First-principles data

## orthorhombic-I zirconium(IV) oxide [Pbca, No. 61], n-type conduction
HSE06+SOC results
maximum power factor divided by relaxation time at 300 K: 16 ×10¹⁰ W/(m K² s)
maximum power factor divided by relaxation time at 600 K: 37 ×10¹⁰ W/(m K² s)
maximum power factor divided by relaxation time at 900 K: 51 ×10¹⁰ W/(m K² s)

## MgZn<sub>3</sub>Se<sub>4</sub> (magnesium zinc selenide) [P-43m, No. 215], hole carriers
HSE06+SOC results
maximum power factor divided by relaxation time at 300 K: 7.4 ×10¹⁰ W/(m K² s)
maximum power factor divided by relaxation time at 600 K: 25 ×10¹⁰ W/(m K² s)
maximum power factor divided by relaxation time at 900 K: 53 ×10¹⁰ W/(m K² s)

## Cd<sub>2</sub>HgSSe<sub>2</sub> [Cmc2<sub>1</sub>, No. 36], hole carriers
HSE06+SOC results
maximum power factor divided by relaxation time at 300 K: 5.9 ×10¹⁰ W/(m K² s)
maximum power factor divided by relaxation time at 600 K: 21 ×10¹⁰ W/(m K² s)
maximum power factor divided by relaxation time at 900 K: 40 ×10¹⁰ W/(m K² s)

## HfTe<sub>5</sub> (hafnium pentatelluride) [Cmcm, No. 63], hole carriers
r²SCAN+SOC results
remark: The undoped crystal's own electrons and holes change the coefficient by 10 μV/K or more up to 10¹⁹ per cm³ at 300 K, up to 10²⁰ at 600 K and up to 10²⁰ at 900 K, and the second set's often at heavier doping and lower temperature too. Those values, of which some even have their sign reversed, hang on the gap, and on giving electrons and holes the same relaxation time. r2SCAN can close a real gap. HSE06 gives these bands a gap of 0.06 eV
maximum power factor divided by relaxation time at 300 K: 9.6 ×10¹⁰ W/(m K² s)
maximum power factor divided by relaxation time at 600 K: 24 ×10¹⁰ W/(m K² s)
maximum power factor divided by relaxation time at 900 K: 36 ×10¹⁰ W/(m K² s)

## monoclinic barium bismuth oxide [C2/m, No. 12], n-type conduction
HSE06+SOC results
maximum power factor divided by relaxation time at 300 K: 6.0 ×10¹⁰ W/(m K² s)
maximum power factor divided by relaxation time at 600 K: 21 ×10¹⁰ W/(m K² s)
maximum power factor divided by relaxation time at 900 K: 40 ×10¹⁰ W/(m K² s)

## SrLa2Se4 [I-42d], holes
r²SCAN+SOC results
maximum power factor divided by relaxation time at 300 K: 11 ×10¹⁰ W/(m K² s)
maximum power factor divided by relaxation time at 600 K: 27 ×10¹⁰ W/(m K² s)
maximum power factor divided by relaxation time at 900 K: 37 ×10¹⁰ W/(m K² s)

## CsNdS<sub>2</sub> (cesium neodymium sulfide) [R-3m, No. 166], hole carriers
r²SCAN+SOC results
maximum power factor divided by relaxation time at 300 K: 12 ×10¹⁰ W/(m K² s)
maximum power factor divided by relaxation time at 600 K: 35 ×10¹⁰ W/(m K² s)
maximum power factor divided by relaxation time at 900 K: 54 ×10¹⁰ W/(m K² s)

## MgCdSn<sub>2</sub>P<sub>4</sub> (magnesium cadmium tin phosphide) [I-4, No. 82], n-type conduction
r²SCAN+SOC results
maximum power factor divided by relaxation time at 300 K: 8.5 ×10¹⁰ W/(m K² s)
maximum power factor divided by relaxation time at 600 K: 37 ×10¹⁰ W/(m K² s)
maximum power factor divided by relaxation time at 900 K: 71 ×10¹⁰ W/(m K² s)

## Cu2HgGeSe2S2 [Fmm2], electrons
r²SCAN+SOC results
remark: The undoped crystal's own electrons and holes change the coefficient by 10 μV/K or more up to 10¹⁸ per cm³ at 600 K and up to 10¹⁹ at 900 K, and the second set's often at heavier doping and lower temperature too. Those values hang on the gap, and on giving electrons and holes the same relaxation time. r2SCAN usually makes a gap too narrow. HSE06 gives these bands a gap of 0.81 eV
maximum power factor divided by relaxation time at 300 K: 3.4 ×10¹⁰ W/(m K² s)
maximum power factor divided by relaxation time at 600 K: 12 ×10¹⁰ W/(m K² s)
maximum power factor divided by relaxation time at 900 K: 23 ×10¹⁰ W/(m K² s)

## CaPdF<sub>6</sub> (calcium palladium fluoride) [R-3, No. 148], hole carriers
r²SCAN+SOC results
remark: The holes are so heavy that they may hop rather than move in bands, which the calculation assumes
maximum power factor divided by relaxation time at 300 K: 10 ×10¹⁰ W/(m K² s)
maximum power factor divided by relaxation time at 600 K: 8.7 ×10¹⁰ W/(m K² s)
maximum power factor divided by relaxation time at 900 K: 8.1 ×10¹⁰ W/(m K² s)

## TlSmSe<sub>2</sub> (thallium samarium selenide) [R-3m, No. 166], n-type conduction
r²SCAN+SOC results
maximum power factor divided by relaxation time at 300 K: 26 ×10¹⁰ W/(m K² s)
maximum power factor divided by relaxation time at 600 K: 53 ×10¹⁰ W/(m K² s)
maximum power factor divided by relaxation time at 900 K: 79 ×10¹⁰ W/(m K² s)

## Bi<sub>2</sub>O<sub>2</sub>S (bismuth oxysulphide) [Pnnm, No. 58], n-type conduction
HSE06+SOC results
maximum PF/τ at 300 K with a Seebeck coefficient of at least 100 μV/K in magnitude: 2.1 ×10¹⁰ W/(m K² s)
maximum PF/τ at 600 K with a Seebeck coefficient of at least 100 μV/K in magnitude: 5.9 ×10¹⁰ W/(m K² s)
maximum PF/τ at 900 K with a Seebeck coefficient of at least 100 μV/K in magnitude: 16 ×10¹⁰ W/(m K² s)

## SrAlH5 [Pbcm], holes
HSE06+SOC results
maximum power factor divided by relaxation time at 300 K: 22 ×10¹⁰ W/(m K² s)
maximum power factor divided by relaxation time at 600 K: 45 ×10¹⁰ W/(m K² s)
maximum power factor divided by relaxation time at 900 K: 60 ×10¹⁰ W/(m K² s)

## Sr<sub>4</sub>MgRe<sub>2</sub>O<sub>12</sub> (strontium magnesium rhenium oxide) [R-3m, No. 166], hole carriers
r²SCAN+SOC results
maximum power factor divided by relaxation time at 300 K: 24 ×10¹⁰ W/(m K² s)
maximum power factor divided by relaxation time at 600 K: 35 ×10¹⁰ W/(m K² s)
maximum power factor divided by relaxation time at 900 K: 38 ×10¹⁰ W/(m K² s)

## As<sub>2</sub>HfO<sub>8</sub>Sr [C2/m, No. 12], hole carriers
HSE06+SOC results
maximum power factor divided by relaxation time at 300 K: 14 ×10¹⁰ W/(m K² s)
maximum power factor divided by relaxation time at 600 K: 21 ×10¹⁰ W/(m K² s)
maximum power factor divided by relaxation time at 900 K: 24 ×10¹⁰ W/(m K² s)

## As<sub>2</sub>SSe<sub>2</sub> [R-3m, No. 166], n-type conduction
HSE06+SOC results
maximum PF/τ at 300 K with a Seebeck coefficient of at least 100 μV/K in magnitude: 5.5 ×10¹⁰ W/(m K² s)
maximum PF/τ at 600 K with a Seebeck coefficient of at least 100 μV/K in magnitude: 22 ×10¹⁰ W/(m K² s)